Simulation summary

When gaseous [BeMe2]2 is calculated with PBE0-D3(BJ), the shortest Be-C distance (centre to ligand) is 1.703 Å, the longest Be-C distance (centre to ligand) is 1.834 Å, the intrinsic atomic orbital charge on the central Be is 1.48 e, the Bader charge on the central Be is 1.68 e and the distance between the two central atoms is 1.990 Å.